Simulation summary

Compound; System; Theory; Remark; Result
erbium oxyselenide (011̄1) [P3̄m1] grown on lanthanum niobate (010) [C2/c]; -; r2SCAN+rVV10 with HSE06 band edges; 4f levels left out; "VBO (Er₂O₂Se − LaNbO₄) 2.96 eV; CBO (Er₂O₂Se − LaNbO₄) 0.67 eV"
Si in place of Ge at the interface of NiGe(010) on Ge(001); 1.55×10¹⁴ per cm²; hybrid DFT (HSE06); "an idealized interface; the same calculation in r2SCAN failed its lab check"; "energy with respect to the main interfacial site when replacing Ge in the germanium interior 0.35 eV; energy at the substitutional site in the third Ge atomic layer relative to the main interface site 0.36 eV; substitutional impurity energy on the germanium site in the second atomic plane of NiGe, referenced to the principal interface site -0.01 eV; site energy for Ge-site substitution in the third atomic plane of NiGe (referenced to the main interfacial site) 0.00 eV; energy for Ge-site substitution in the NiGe interior with respect to the main interfacial site -0.01 eV"